Computed values

| crystal | case | functional | remark | energy of the crystal that it was cut from relative to the bulk monoclinic (P21/c) phase [meV per cation] |
|---|---|---|---|---|
| free-standing ZrO₂ slab (parent phase: tetragonal P42/nmc, orientation: (110), cation layers: 6) | 1 adsorbed H₂O per face per 26 Å² surface unit cell, indices based on a 3.6 × 3.6 × 5.2 Å unit cell | HSE06 on r²SCAN+rVV10 geometries | not checked against measurements | 95.3 |
| free-standing rhombohedral (R3) HfO₂(111) slab with 4 cation layers | orientation given for a 5.1 × 5.1 × 5.1 Å bulk cell, uncapped, face labels follow the film's initial, as-cut polarization | PBEsol on r²SCAN+rVV10 geometries | not checked against measurements | 192.5 |